monoclinic Cl6CrMn2 (No. 12) was studied in r²SCAN+rVV10 (remark: doubtful), where its electron effective mass equals 2.66 m_e.